Simulation summary

C2H8BrN (C2/m), on the lattice of C2H8IN by N12 => computed minimum direct energy gap 4.723 eV
güggenite (MgCu2O3), -0.5% uniaxial strain along [100] by optPBE-vdW => total energy per atom referenced to zero strain 0.246 meV atom⁻¹, uniaxial stress (tension positive) -1.229 GPa